{"formula": "low-density a-InGaZnO₄ model with ρ = 4.75 g·cm⁻³", "case": "O atom (neighbours Ga at 1.84 Å (which has 4 O), Ga at 1.89 Å (4 O), In at 2.25 Å (4 O), Zn at 2.44 Å (4 O); 2.61 Å from the defect) at an O vacancy holding two H (charge 0; as two H on metals; the missing O was bonded to 2 In and 1 Zn; nearest metals In at 2.1 Å, In at 2.5 Å, Zn at 2.5 Å, Zn at 2.6 Å and Zn at 3.7 Å)", "xc": "r2SCAN", "remark": "such values missed their lab check; a learned potential made the glass", "nuclear quadrupole coupling constant C_Q of ¹⁷O [MHz]": 4.15, "asymmetry η_Q of the quadrupole coupling tensor": 0.84}
{"formula": "a-SiCN:H (39 at.% H, Si₃₆N₂₂C₂₈H₅₄)", "case": "one CH4 molecule", "xc": "rev-vdW-DF2 on r2SCAN+rVV10 geometries", "remark": "not checked against measurements; the glass is a bond-switching model; in some cells one of the path's saddles is unconfirmed, so the barrier may be too low", "median permeation activation energy E_P (5 cells, maximum along the most favorable pathway through the glass, measured from the free gas) [eV]": 0.82, "diffusion energy barrier ΔE_diff (top of the easiest pathway through the glass, with the lowest-energy site as zero), median value for 5 cells [eV]": 0.99}
{"formula": "gas-phase dissociative ionization e⁻ + Fe(CO)3(NMe3) → Fe(CO)2(NMe3)⁺ + CO + 2 e⁻", "xc": "r2SCAN-D4//ωB97X-D3(BJ)", "remark": "not checked against measurements; a ground state's spin is unsure", "thermochemical threshold at 0 K [eV]": 8.23}
{"formula": "W in place of one Ni atom 0.7 Å below the Ni-terminated δ-Ni2Si(100) surface", "case": "axes b < a < c", "xc": "RPBE on rescaled rev-vdW-DF2 geometries", "remark": "the same calculation in rev-vdW-DF2 missed its lab check on pure metals; the clean slab may be magnetic", "incorporation energy of W in place of Ni with respect to crystalline W and ferromagnetic crystalline Ni [eV]": 2.24}
{"formula": "Ru", "sg": "No. 194", "case": "solute Cu on the (0001) surface, unreconstructed, with the B step (close-packed, with a triangular microfacet), on the vicinal (01-19) surface with terraces 10.5 Å wide on average, between A and B steps in turn, one Cu per 8.1 Å of step, with Cu as an adatom on the terrace, in an fcc hollow", "xc": "PBEsol", "perpendicular distance d_⊥ above the bulk-terminated terrace [Å]": 1.91, "closest Cu-Ru contact [Å]": 2.51}
{"formula": "a-Si₃N₄ with 4.3 NH₂/nm² and 4.3 NH/nm²", "case": "reaction Ru(tmm)(CO)3 → Ru(tmm)(CO)2* + CO (Ru(tmm)(CO)3 = tricarbonyl(trimethylenemethane)ruthenium) at a full inhibitor layer of CF3COOH (bound by CF3COOH + NH2* → C2O2F3* + NH3; 3.4 per nm²), less one molecule per cell,, 1.16 nm² cell, gas at 10 Pa", "xc": "transition-state theory on optB88-vdW//r2SCAN+rVV10", "remark": "not checked against measurements; an unconfirmed saddle; its edge-sharing tetrahedra may be unusually reactive; one patch of a glass that a learned potential made; the slab has a lower form; with estimated vibrations", "log10 of the net rate per site in s⁻¹ at 150 °C, for this reaction in the absence of competing ones": -11.4, "log10 of the net rate per site in s⁻¹ at 250 °C, for this reaction in the absence of competing ones": -9.3, "log10 of the net rate per site in s⁻¹ at 350 °C, for this reaction in the absence of competing ones": -7.8}
{"formula": "hexagonal GaN", "case": "oxygen–vacancy defect pair (O_N–Va_Ga), charge +1, spin 3/2, about Cs symmetry, nucleus: Ga with 4 N at 1.93 to 1.94 Å, 1.94 Å from the atom with the most spin, mean of 2 alike", "xc": "DD-PBE0 on HSE06 geometries", "remark": "a state with opposed spins is lower; the ground state is unsure", "e²qQ/h for ⁶⁹Ga [MHz]": 10.4, "N↑ − N↓ in the atom's Voronoi cell [electrons]": -0.002}
{"formula": "step in which adsorbed CH₂CHCHCO and adsorbed O react to give adsorbed CHCHCHCO and adsorbed OH on Rh(211)", "xc": "harmonic transition-state theory on rev-vdW-DF2", "remark": "this method missed its lab check on barriers", "log10 of the site-normalized forward rate constant in s⁻¹ at unit coverages, 200 °C": 0.7, "log10 of the site-normalized forward rate constant in s⁻¹ at unit coverages, 300 °C": 2.8, "log10 of the site-normalized forward rate constant in s⁻¹ at unit coverages, 400 °C": 4.2, "log10 of the reverse rate constant in s⁻¹ at 300 °C, per site at unit coverages": 0.9}
{"formula": "D022 Al₃Ta", "case": "D022 structure", "xc": "RPBE", "remark": "not checked against measurements", "squared Drude plasma frequency (ħω_p)² along a [eV²]": 3.65, "cc component of the squared intraband plasma frequency, (ħω_p,cc)² [eV²]": 4.25}
{"formula": "the Σ27 (115)[1-10] symmetric tilt grain boundary in L12 Al3Sc", "xc": "r2SCAN", "d_min(Al-Al) [Å]": 2.71, "min. Al-Sc interatomic distance, d_min [Å]": 2.78, "d_min(Sc-Sc) [Å]": 3.02}
{"formula": "gaseous HfF⁺", "case": "singlet, cation of: hafnium monofluoride", "xc": "B2GP-PLYP-D3(BJ)//ωB97X-D3(BJ)", "singlet–triplet splitting ΔE_ST (triplet minus singlet, no ZPE) [eV]": 0.21}
{"formula": "gas-phase reaction Hf(CH3O)3Cp + SiF(OH)(OSiH3)2 → Hf(OSiF(OSiH3)2)(CH3O)2Cp + CH3OH", "case": "second reactant: a molecular model of a silanol beside a fluoride; surface modeled: silica", "xc": "PBE0-D3(BJ)//ωB97X-D3(BJ)", "remark": "not checked against measurements; the saddle lies below the separated products", "enthalpic barrier at 298 K from infinitely separated reactants along the singlet reaction path [kJ mol⁻¹]": -51.3}
{"formula": "gaseous SnFI", "case": "name: fluoroiodotin", "xc": "ωB97X-D3(BJ)", "Hirshfeld charge q(Sn) [e]": 0.49, "Hirshfeld charge q(F) [e]": -0.32, "Hirshfeld charge q(I) [e]": -0.17}
{"formula": "methylated amorphous SiO2 (a model of SiOCH), with 2.8 Si-CH3 and 1.4 OH per nm², carrying the product of O-H* + Ru(tmm)(CO)3 → O-Ru(CO)3(tmm·H)*", "case": "reaction Ru(CO)3(tmm·H)* + H2 → RuH(CO)3* + tmm·H2, 1.45 nm² cell, gas at 10 Pa", "xc": "transition-state theory on ωB97M-V//r2SCAN+rVV10", "remark": "not checked against measurements; one patch of a glass that a learned potential made; the precursor's own reaction is doubtful; the slab may have a lower form", "k_B T² d ln k/dT for the reaction from the adsorbed state at 250 °C [eV]": 1.37, "log10(k/s⁻¹) from the adsorbed state at 250 °C": -2.8, "log10 k_r (reverse reaction, k_r in s⁻¹) at 250 °C": -6.5, "activation energy from the local Arrhenius slope for gaseous product desorption at 250 °C [eV]": 1.42, "log10 of the rate coefficient for desorption of the gaseous product in s⁻¹ at 250 °C": 3.9, "log10 of the reactive uptake coefficient at 250 °C": -15.5}
{"formula": "ferroelectric orthorhombic HfO₂", "case": "vacant hafnium site, net spin 1 μB at charge -1 and 0 μB at charge -2", "xc": "HISS", "remark": "such values missed their lab check", "vertical optical emission energy, conduction band to defect, charge -1 before capture [eV]": 2.83, "vertical defect-to-conduction-band transition energy, initial charge -2 [eV]": 6.19, "vertical emission energy for recombination of a valence band hole with the defect in charge state -2 [eV]": 0.78, "vertical valence-band-to-defect transition energy, initial charge -1 [eV]": 4.13}
{"formula": "NiAl(110) surface carrying 8.7 adsorbed chlorine atoms per nm², with no adsorbates beforehand", "case": "reaction HCl(g) → Cl(surface) + 1/2 H2(g), 0.92 nm² cell", "xc": "r2SCAN+rVV10", "remark": "this method missed its lab check", "mean differential reaction energy over the range from zero to this coverage [eV]": -1.26}
{"formula": "gas-phase reaction CH3CH2SH + SiF(OSiH3)3 → HF + Si(OSiH3)3(SCH2CH3)", "case": "second reactant: a molecular model of a fluoride; surface modeled: silica", "xc": "r2SCAN-D4//ωB97X-D3(BJ)", "remark": "not checked against measurements", "enthalpic barrier at 298 K from infinitely separated reactants along the singlet reaction path [kJ mol⁻¹]": 140.6}
{"formula": "zinc-blende Si₀.₅Ge₀.₅", "case": "silicon-site tantalum, an ordered alloy, net spin 1 μB at charge 0 and 2 μB at charge -1", "xc": "HSE06", "remark": "such values missed their lab check", "Franck–Condon relaxation energy in charge state 0 after a vertical transition from charge state -1 [eV]": 0.03, "Huang-Rhys parameter for charge state 0, from the relaxed geometry of charge state -1": 1.6, "effective vibrational quantum ħΩ at charge 0 along the generalized coordinate Q between charge states 0 and -1 [meV]": 19, "Franck–Condon relaxation energy in charge state -1 after a vertical transition from charge state 0 [eV]": 0.03, "Huang-Rhys parameter for charge state -1, from the relaxed geometry of charge state 0": 1.6, "effective vibrational quantum ħΩ at charge -1 along the generalized coordinate Q between charge states 0 and -1 [meV]": 19}
{"formula": "gas-phase TS for protolytic formation of SiH₂ClN(CH₃)₂ from SiH₂Cl₂ and HN(CH₃)₂ with release of HCl", "case": "singlet path", "xc": "ωB97X-D3(BJ)", "r(Si–Cl) for the bond being broken [Å]": 3.31, "order of the breaking silicon-chlorine bond from Mayer analysis": 0.11, "r(H–N) for the bond being broken [Å]": 1.24, "order of the breaking hydrogen-nitrogen bond from Mayer analysis": 0.45, "d(Si–N) of the forming bond [Å]": 1.78, "Mayer bond order of the forming Si-N bond": 0.93}
{"formula": "Mo", "sg": "No. 229", "case": "C-C pair (interstitial C), 108-site supercell, 3.67 Å apart, sharing 1 host neighbour, each C beside 6 Mo", "xc": "PBEsol on rescaled r2SCAN geometries", "remark": "not checked against measurements; the interaction reaches far, so further shells and periodic images may matter", "pair binding energy (positive when binding is favorable) [eV]": 0.295}
{"formula": "gas-phase reaction Y(MeCp)3 + H2O → Y(MeCp)2(OH) + MeCpH", "xc": "PBE0-D3(BJ)", "remark": "not checked against measurements; the saddle lies below the separated products; the barrier from the reactants' complex may be much higher", "apparent enthalpy barrier of the single step at 298 K, relative to infinitely separated reactants [kJ mol⁻¹]": 1.3, "ΔS‡ (298 K, 1 bar), one step, relative to separated reactants [J/(mol K)]": -137}
{"formula": "clean (110) surface of InP", "case": "N atom (in C2H6N; bonded to 2 C, and to In of the surface) of the adsorbed product of the step Hf(NMe2)4 → Hf(NMe2)3* + NMe2*, coverage 0.68 per nm²", "xc": "r2SCAN on r2SCAN+rVV10 geometries", "remark": "the product may have lower forms", "ground-state Bader charge of N [e]": -1.24, "Bader charge on N in the core-hole state, including the charge of the hole [e]": -1.18, "number of electrons gained by the adsorbate on core-hole formation from Bader analysis, which overestimates the charge transfer": 0.32}
{"formula": "monolayer SnS₂ on monolayer GaSe in parallel alignment, on sliding from AbbA BcA to AbbA CaB registry", "case": "sites lettered from the bottom, anions in capitals, strained to a common lattice", "xc": "r2SCAN+rVV10", "remark": "not checked against measurements", "lattice constant a [Å]": 3.704, "isotropic in-plane strain imposed on the GaSe layer [%]": -1.26, "isotropic in-plane strain imposed on the SnS₂ layer [%]": 1.33, "change in the electrostatic potential rise from the vacuum below to the vacuum above [mV]": 58.1, "switchable 2D polarisation (half the magnitude of the change in vertical dipole per unit area) [pC/m]": 0.257, "interlayer binding energy (in AbbA BcA stacking) [meV/Å²]": 15.36}
{"formula": "gaseous BMe3(PH3)", "case": "name: trimethyl(phosphine)boron", "xc": "binary-encounter-Bethe (BEB) theory on Hartree-Fock orbitals with an ωB97M-V threshold", "remark": "not checked against measurements", "electron-impact ionisation rate coefficient for Maxwellian electrons at kT = 2 eV [m³/s]": 3.3e-16, "electron-impact ionisation rate coefficient for Maxwellian electrons at kT = 3 eV [m³/s]": 2.9e-15, "electron-impact ionisation rate coefficient for Maxwellian electrons at kT = 5 eV [m³/s]": 2e-14, "electron-impact ionisation rate coefficient for Maxwellian electrons at kT = 10 eV [m³/s]": 1.1e-13}
{"formula": "gaseous CH2NHMe", "case": "name: methylaminomethyl radical", "xc": "ωB97M-V//ωB97X-D3(BJ)", "remark": "more diffuse functions might bind the anion more; the ion is at best metastable", "adiabatic electron affinity EA_ad [eV]": -0.52}
{"formula": "otherwise Cl-passivated Si(001)-(2 × 1) surface", "case": "reaction SiH3Cl(g) → SiH2Cl* + H* (dissociative adsorption) at the two atoms of one dimer (bare Si and bare Si), 2.36 nm² cell", "xc": "transition-state theory on RPBE//r2SCAN+rVV10", "remark": "r2SCAN+rVV10 missed its lab check on barriers", "log10 of the pseudo-first-order rate constant (s⁻¹) for reaction of a free site with the gas at 1 Torr and 400 °C": 0.2, "log10 of the pseudo-first-order rate constant (s⁻¹) for reaction of a free site with the gas at 1 Torr and 600 °C": 0.6, "log10 of the pseudo-first-order rate constant (s⁻¹) for reaction of a free site with the gas at 1 Torr and 800 °C": 0.9, "log10 of the pseudo-first-order rate constant (s⁻¹) for reaction of a free site with the gas at 1 Torr and 1000 °C": 1.2}
{"formula": "reaction Ni(CO)(g) + e⁻ → Ni⁺(g) + CO(g) + 2e⁻", "xc": "ωB97M-V//ωB97X-D3(BJ)", "remark": "not checked against measurements; unsure, as CCSD(T) disagrees", "thermochemical threshold at 0 K [eV]": 8.79}
{"formula": "gaseous AlEt3", "case": "name: triethylaluminium", "xc": "ωB97M-V//ωB97X-D3(BJ)", "remark": "not checked against measurements; the ion is at best metastable", "adiabatic electron affinity EA_ad [eV]": -0.08, "anion vertical detachment energy [eV]": 0.62}
{"formula": "gas-phase reaction P(OH)₂⁻ (weakly bound complex) → P(OH)⁻ + OH", "xc": "ωB97M-V//ωB97X-D3(BJ)", "remark": "not checked against measurements; a ground state's spin is unsure", "D(0 K) [eV]": 4.03}
{"formula": "4H-SiC", "sg": "P63mc", "case": "F on C's site next to a vacancy of C, 4H polytype, charge +3, C1 symmetry, atom: the defect's F, with 2 Si as neighbours", "xc": "r2SCAN", "largest principal self-force constant with all other atoms frozen [eV/Å²]": 6.82, "second-largest eigenvalue of the single-atom Hessian (all other atoms frozen) [eV/Å²]": 4.67, "self-force constant along the softest principal axis with the rest of the lattice frozen [eV/Å²]": 2.87}
{"formula": "YAgPb", "sg": "P-62m", "case": "r2SCAN structure", "xc": "PBEsol + Boltzmann transport with a constant relaxation time", "remark": "the same calculation in r2SCAN missed its lab check on Hall coefficients for a constant mean free path; so anisotropic that a polycrystal's value can lie far from the mean", "low-field Hall coefficient R_0 for H ∥ a at T = 295 K [×10⁻¹⁰ m³/C]": -22.7, "low-field ordinary Hall coeff. (295 K, B ∥ c, n-type negative) [×10⁻¹⁰ m³/C]": 182, "ordinary Hall effect (OHE) coefficient averaged over orientations at 295 K (weak field, negative for electrons) [×10⁻¹⁰ m³/C]": 45.4}
{"formula": "adsorbate-free In₂O₃(111) in the bixbyite structure", "case": "C atom (in C5H7O2; bonded to 3 H and C; one of 2 alike) of reacted acetylacetone (enol) (split into C5H7O2 (on In) and H (on O)), coverage 0.56 per nm²", "xc": "HSE06 ΔSCF on r2SCAN+rVV10 geometries", "remark": "other products may be lower", "binding energy E_b of the carbon 1s level with respect to the vacuum level of the surface without adsorbates (calibrated to one measured line) [eV]": 290.32}